First-principles data

| compound | space group | system | functional | local magnetic moment of the Fe defect atom along the cell's [μB] |
|---|---|---|---|---|
| Co1 Si1 | P2_13, no. 198 | substitutional Fe impurity at the Si site (Fe_Si) | GGA-PBEsol | 2.71 |
| CuAl2 | I4/mcm | Fe on Al's site | GGA-PBEsol | 2.37 |
| Au | Fm-3m, no. 225 | Fe on a lattice site (Fe_Au) | GGA-PBEsol | 3.08 |